With HSE06, we obtain for intermetallic NiCu₂ (space group I4/mmm) (constrained to the NiAu₂ lattice) a calculated band gap of 0.00 eV.

Calculations on vanadium fluoride (VF₅) (space group Cc) with DD-r²SCANH yield a calculated band gap of 8.41 eV.